Simulation summary

a 4-atom In cluster on bare β-Si3N4(0001), lowest form found, unreacted with the surface
functional: HSE06+D3(BJ)//r2SCAN+rVV10
remark: the same calculation in r2SCAN+rVV10 missed its lab check; the surface is metastable, as it has a lower form
average adatom–adatom binding energy per atom of the cluster, isolated-adatom reference (positive = attractive): 0.26 eV
mean adsorption energy per atom relative to free atoms (positive = exothermic): 3.33 eV
E_frag (2 + 2 atoms, fragments adsorbed): -0.41 eV

Co_n (n = 2) on an α-cristobalite SiO₂(101) slab with 4.9 surface Si-H bonds per nm², lowest-energy isomer identified, without surface reaction
functional: PBEsol
remark: the same calculation in r2SCAN+rVV10 missed its lab check; rests on an intact structure that is metastable against reacting with the surface; a cluster reacted with the surface in this method; the flat form may be barely stable, or a saddle
average adatom–adatom binding energy per atom of the cluster, isolated-adatom reference (positive = attractive): 1.73 eV
E_(N−1) + E_1 − E_N (adsorbed clusters and isolated adatom): 3.46 eV
E_f/atom, referenced to the bulk metal: 3.67 eV
mean adsorption energy per atom relative to free atoms (positive = exothermic): 2.15 eV

a 2-atom In cluster on TiN(111), with a full layer of F in the places of the next N, lowest form found, unreacted with the surface
functional: r2SCAN+rVV10
remark: this method missed its lab check; an idealized termination
average adatom–adatom binding energy per atom of the cluster, isolated-adatom reference (positive = attractive): 0.16 eV
E_(N−1) + E_1 − E_N (adsorbed clusters and isolated adatom): 0.32 eV
mean adsorption energy per atom relative to free atoms (positive = exothermic): 1.07 eV

Bi_4 adsorbed on pristine rutile TiO₂(110), lowest-energy isomer identified, without surface reaction
functional: PBEsol
remark: the same calculation in r2SCAN+rVV10 missed its lab check; depends on the slab's thickness
average adatom–adatom binding energy per atom of the cluster, isolated-adatom reference (positive = attractive): 1.49 eV
E_(N−1) + E_1 − E_N (adsorbed clusters and isolated adatom): 1.89 eV
mean adsorption energy per atom relative to free atoms (positive = exothermic): 2.53 eV
E_frag (2 + 2 atoms, fragments adsorbed): 2.48 eV